Simulation summary

formula  space group  theory  net magnetic moment [μB per atom]
tetragonal Al3Ag3Co2  P4/mmm, No. 123  r2SCAN  0.27